Computed values

r2SCAN meta-GGA gives ZnInNS [Pca21] a volume of 17.4 Å³/atom.

r2SCAN+rVV10 gives GaAs (100) on a monoclinic Al2O3 (100) substrate a work of separation of 0.507 J/m², a shortest distance across of 2.12 Å and an interface dipole of 0.988 eV.

r2SCAN+rVV10 with HSE06 band edges predicts that LaRhO3 (100) covered by perovskite CaSnO3 (100) has a valence offset (film less substrate) of -1.85 eV and a conduction offset (film less substrate) of 0.210 eV.

r2SCAN+rVV10 predicts that BiOF (001) on a Bi2SiO5 (100) substrate has a shortest distance across of 2.28 Å and an interface dipole of -0.734 eV.